tetragonal BaSr2Ca2F10 [#139] was studied in hybrid DFT (HSE06), where its calculated E_g equals 8.63 eV.

monoclinic Bi11Sc12O44(PO4) [#5] was studied in r²SCANh, where its calculated E_g equals 2.34 eV.

triclinic Cu2MoO4 [#2] (no spin) was studied in DFT (r2SCAN), where its calculated E_g equals 0.83 eV.

Within DD-r²SCANH with spin-orbit coupling, monoclinic BaGe(AsO4)2 [#12] is found to have a calculated E_g of 6.95 eV.

CaIn2S4 [Pnma] was studied in HSE06 with spin-orbit coupling, where its calculated E_g equals 2.56 eV. Experimentally, CaIn2S4 (Fd-3m) has an optical gap of 2.03 eV (powder, direct, hydrothermal microspheres, UV-Vis DRS Tauc plot).

Within DFT (r2SCAN), Sc9Al3N2 [P4/mmm] is found to have a calculated E_g of 0.00 eV.

trigonal ZrSn2O6 [#162] was studied in hybrid DFT (HSE06), where its calculated E_g equals 5.00 eV.

Within r²SCANh, trigonal BiCuTe2 [#156] is found to have a calculated E_g of 1.14 eV.

rhombohedral Zr2Ni2GaSb [#160] was studied in r²SCAN+rVV10, where its calculated E_g equals 0.65 eV.

orthorhombic Rb2TiO3 [#64] was studied in DD-r²SCANH with spin-orbit coupling, where its calculated E_g equals 7.51 eV.

Within r²SCAN+U, monoclinic MnF3 [#15] is found to have a calculated E_g of 0.72 eV.

Within hybrid DFT (HSE06), monoclinic Eu5Ru2O12 [#12] is found to have a calculated E_g of 2.04 eV.

Within hybrid DFT (HSE06), half-Heusler TiPtSn is found to have a calculated E_g of 1.33 eV.

Within hybrid DFT (HSE06), LiPr2(CN2)2F3 [C2/c] (remark: 4f levels left out) is found to have a calculated E_g of 4.97 eV.

orthorhombic RbBiCdTe3 [#63] was studied in hybrid DFT (HSE06), where its calculated E_g equals 1.26 eV.

Within DD-RSH-CAM with spin-orbit coupling, monoclinic GeI4 [#14] is found to have a calculated E_g of 3.28 eV.